Computed values

formula	space group	method	result	lab value
Y6P5F	C2/m	r2SCAN meta-GGA	CIELAB lightness L* 61; a* -6; color parameter b* -3; colour coordinate C* (CIELAB) 6	-
GeS	Imm2	HSE06 hybrid DFT	computed VBM–CBM gap 0.87 eV	GeS (orthorhombic distorted rocksalt, Pnma): band gap = 1.7 eV
In2Sr5P6	Pbam	r2SCAN+rVV10	hole eff. mass (c direction) 0.26 m_e; hole mass along the b-axis 1.6 m_e	-
InAu6Mn	C2/m	r2SCAN meta-GGA	site-resolved magnetic moment (Mn) 4.34 μ_B	-